{"formula": "adsorbed TaCl₅ on 4H-SiC(0001):H with every surface Si site bearing one H", "case": "coverage 1.02 per nm², intact", "xc": "r²SCAN+rVV10", "shortest nonbonded distance from adsorbate Cl to surface H [Å]": 2.98, "largest change in Ta-Cl bond length on adsorption [Å]": 0.002}